Simulation summary

cyclo[C(CHCH₂)CHCHCHCH]* on Ru(0001) by RPBE//rev-vdW-DF2 (remark: the same calculation in rev-vdW-DF2 missed its lab check) => ΔE_form (ref. CH₄(g) and H₂(g)) 7.58 eV